Simulation summary

optB86b-vdW predicts that ordered Ba2Sn0.5Si0.5S4 [Pm] (remark: doubtful: it includes the strain energy of another functional's geometry) has a formation energy per atom of -1.7 eV/atom.
PBEsol gives MgHfSe3 [R-3] a formation energy per atom of -1.2 eV/atom.
HSE06 gives Ba3SrAg4Te6 [Cm] a formation energy per atom of -1.2 eV/atom.
r2SCAN gives K3CuAg2C6 [C2/m] a formation energy per atom of 0.2 eV/atom.